Calculated properties

Task: estimate the HSE06 result for the (010) Zn3CdMgTe5 surface [Cm] (6.6 Å slab).
Answer: calculated bandgap 2.54 eV

Task: estimate the PBEsol result for K2MnF5 [P4/mmm] (remark: not the ground state).
Answer: calculated bandgap 0.00 eV

Task: estimate the HSE06 result for Sc on the Ca site (ScCa) in Cu2CaO3 [Pmmn] (substitution level 1/8) (remark: doubtful: the cells may differ in a second way, such as a distortion that only some of them made, so their differences needn't come from the stated change).
Answer: substitution energy E_sub -3.13 eV

Task: estimate the r²SCAN result for ordered Zr2Se0.25S0.75 [Imm2].
Answer: volume per atom 20.8 Å3/atom

Task: estimate the r²SCAN result for AlSc2N3 [C2/m].
Answer: volume per atom 10.4 Å3/atom

Q: What does r2SCAN+D3(BJ) give for an ultrathin sheet of V2Se [P4/nmm] (layer count 3)?
A: The cleavage energy is 0.76 J m-2.

Q: What does r2SCAN0 give for Cd on the Hf site (CdHf) in hafnium(IV) silicate [I4_1/amd] (substitution level 1/6) (remark: doubtful)?
A: The calculated largest eigenvalue gap in the neighborhood of the Fermi level is 6.865 eV.
In experiments on undoped HfSiO4 (amorphous), the band gap is 6.0 eV.

Q: What does revTPSS give for SbSe2 [C2/m]?
A: The calculated lowest direct band-gap energy E_dir is 0.946 eV.

Task: estimate the r²SCAN result for the (10-10) NiTiSi surface [P-62m] (20.9 Å slab).
Answer: surface energy γ 2.75 J m-2

Q: What does HSE06 give for Al2Ag2S3O [C2]?
A: The directional harmonic mean hole mass ⟨1/mh*⟩⁻¹ is 1.628 m0.

Q: What does LDA give for Ba on the La site (BaLa) in La2MgSi2 [P4/mbm] (substitution level 1/12) (remark: doubtful: it includes the strain energy of another functional's geometry)?
A: The substitution energy E_sub is 1.15 eV.

Q: What does MS1 give for a neutral P vacancy (site 1 of 2) in InGaPAs [P2] (24-atom cell) (remark: doubtful)?
A: The net μ_spin per cell is 0.457 μB and the largest single-site spin moment (m_max) is 0.084 μB.

Task: estimate the LDA result for S on the Te site (STe) (next to 1 Ge and 2 Sb) in a sheet of GeSbTe3 (16.7% S doping) (remark: doubtful).
Answer: work function Φ 5.44 eV

Q: What does r2SCAN+SOC give for Cd on the Ti site (CdTi) (7-fold site) in Ti3B4 [C2/m] (substitution level 1/15)?
A: The N(E) within ~0.4 eV of EF is 0.347 states/eV per atom.

Q: What does r²SCAN give for a neutral H interstitial (H_i) in Ni8Ir [I4/mmm] (calculated in a cell of 27 atoms)?
A: The largest displacement of a host atom is 0.044 Å.

Task: estimate the HSE06 result for the neutral S vacancy (VS) (site 1 of 2) in Mo3TiS2Se6 [P3m1] (calculated in a cell of 48 atoms).
Answer: N(E) within ~0.4 eV of EF 0.091 states/eV per atom

Q: What does M11 give for Zn5Mg3S5Se3 [P3m1]?
A: The calculated largest eigenvalue gap in the neighborhood of the Fermi level is 7.455 eV and the calculated gap between the highest occupied and lowest unoccupied levels is 7.455 eV.

Task: estimate the MS0 result for the (110) ordered Ba0.5Sr0.5Te surface [P4/mmm] (10.2 Å slab).
Answer: E_vac − E_VBM 4.48 eV

Q: What does HSE06 give for Sn5Ge7 [P-4m2]?
A: The N(E) within ~0.4 eV of EF is 0.053 states/eV per atom.

Q: What does PBEsol give for the (100) surface of stannite CuZn2InS4 [I-42m] (8.1 Å film)?
A: The electron affinity (EA) is 3.69 eV.

Task: estimate the r2SCAN+rVV10 result for the (001) SnNi8As2 surface [P-1] (12.0 Å slab).
Answer: work function Φ 4.90 eV

Q: What does WC give for Pt3Ca4 [R-3m]?
A: The N(E) within ~0.2 eV of EF is 0.354 states/eV per atom.

Q: What does r²SCAN give for the (001) surface of CaLa4N4 [I4/m] (10.5 Å film)?
A: The N(E) within ~0.2 eV of EF is 0.381 states/eV per atom.

Q: What does PBEsol give for neutral antisite Pt on the Ge sublattice (PtGe) (next to 1 Ni and 8 Pt) in NiPt5Ge3 [Cm] (calculated in a cell of 27 atoms)?
A: The N(E) within ~0.4 eV of EF is 0.465 states/eV per atom.